crystal & symmetry & system & method & result \\
\hline
fragmentation of Rh(100)-bound BH2OC(CF3)(CHC(CF3)(O)) into BH2 and hexafluoroacetylacetonate (hfac) adsorbates & - & hfac: hexafluoroacetylacetonate & rev-vdW-DF2 & TS B···O distance (bond cleavage) 1.98 Å; abs(ν_imag) at the TS, rigid slab 361 cm-1; Bader charge on the adsorbate in the transition state (net) -0.98 e; ZPE(TS) − ZPE(reactant state) -0.05 eV \\
ferroelectric TaLiO3 & R3c & point defect Ce_Ta & r²SCAN & r_min(Ce–O), charge state q = +3 2.09 Å; displacement of Ce from the lattice site in charge state +3 0.23 Å; r_min(Ce–O), charge state q = +1 2.09 Å; displacement of Ce from the lattice site in charge state +1 0.19 Å; r_min(Ce–O), charge state q = -1 2.14 Å; displacement of Ce from the lattice site in charge state -1 0.06 Å \\